{"compound": "beta-gallia", "space_group": "C2/m", "system": "Be–Li defect pair (Be(Ga)–Li(Ga)), charge -2, spin 1/2, on the Ga site with 4 O at a mean 1.84 Å and the Ga site with 6 O at a mean 2.00 Å, about C1 symmetry, nucleus: Ga with 4 O at 1.82 to 1.88 Å, 1.88 Å from the atom with the most spin", "method": "DD-PBE0 on HSE06 geometries", "remark": "the isotropic part lacks core polarization", "⁶⁹Ga isotropic hyperfine coupling [MHz]": -96.3, "axial hyperfine coupling constant b of ⁶⁹Ga (with A∥ = a + 2b) [MHz]": 1.70}
{"compound": "gallium(III) nitride", "system": "As–Mn defect pair (As(N)–Mn(Ga)), charge +2, spin 1, about C3v symmetry, nucleus: Ga with 4 N at 1.93 to 1.95 Å, 5.82 Å from the atom with the most spin, mean of 6 alike", "method": "r2SCAN on HSE06 geometries", "remark": "the isotropic part lacks core polarization; in a test radical the isotropic part was over 25% off the all-electron value", "⁶⁹Ga isotropic hyperfine coupling [MHz]": 2.41, "axial hyperfine coupling constant b of ⁶⁹Ga (with A∥ = a + 2b) [MHz]": 0.16}